Crystal & Space group & System & Theory & Remark & In-plane normal stress (along [001], at the highest stress, positive in tension) [GPa] & In-plane normal stress (perpendicular to [001] in the plane, at the highest stress, positive in tension) [GPa] & Shortest Al-Al distance (among the unstrained crystal's neighbours, at the highest stress) [Å] & Longest Al-Al distance (among the unstrained crystal's neighbours, at the highest stress) [Å] & Shortest Al-Sc distance (among the unstrained crystal's neighbours, at the highest stress) [Å] & Longest Al-Sc distance (among the unstrained crystal's neighbours, at the highest stress) [Å] \\
\hline
Al$_3$Sc & Pm$\bar{3}$m & L1₂, equal biaxial tensile strain within (110), zero stress normal to the plane & r2SCAN & past the first instability in r2SCAN & 17.7 & 14.0 & 2.76 & 3.41 & 2.76 & 3.41 \\